According to r2SCAN+rVV10, one He atom in normal-density amorphous SiO2 generated by bond switching (at one cell's lowest site, centred 3.21 Å from the nearest atom of the undisturbed glass, closest contact He to O 3.21 Å, at rest) (remark: the glass is a bond-switching model) has a Bader atomic charge Q(He) of 0.00 e, a largest single-atom displacement of the glass network of 0.02 Å and a glass deformation energy E_def of 0.00 eV.